{"formula": "ZrTeSe4", "sg": "P2/m, #10", "xc": "mTASK", "remark": "doubtful", "effective mass of electrons [m₀]": 0.39}
{"formula": "CaMg3C6", "sg": "Pm", "xc": "PBEsol", "effective mass of electrons [m₀]": 0.57}
{"formula": "Be3HgTe2S2", "sg": "Cmm2", "xc": "PBEsol", "effective mass of electrons [m₀]": 0.15}
{"formula": "GaAlBAs3", "sg": "Pm, #6", "xc": "r²SCAN", "effective mass of electrons [m₀]": 0.30}
{"formula": "MgMnBi2S4Br2", "sg": "C2/m, #12", "xc": "PBEsol+U", "remark": "not the ground state", "effective mass of electrons [m₀]": 0.39}
{"formula": "ordered LiHf0.25Ti0.75RhPb", "sg": "P-43m, #215", "xc": "r²SCAN", "remark": "doubtful", "effective mass of electrons [m₀]": 2.73}
{"formula": "CsTl3Cd2Ti2O8", "sg": "P-4, #81", "xc": "PBEsol", "effective mass of electrons [m₀]": 1.14}
{"formula": "Sc3InSi4O14", "sg": "R-3m", "xc": "PBEsol", "effective mass of electrons [m₀]": 0.56}
{"formula": "fluorite-type MgF2", "sg": "Fm-3m, #225", "xc": "HSE06", "effective mass of electrons [m₀]": 0.51}
{"formula": "FrAgSnCl5F", "sg": "P1", "xc": "PBEsol", "effective mass of electrons [m₀]": 0.82}
{"formula": "Rb2PdH4", "sg": "I4/mmm, #139", "xc": "r²SCAN+rVV10", "effective mass of electrons [m₀]": 0.71}
{"formula": "SnGeO3", "sg": "P21/c", "case": "sheet, 2 layers", "xc": "r²SCAN", "effective mass of electrons [m₀]": 0.65}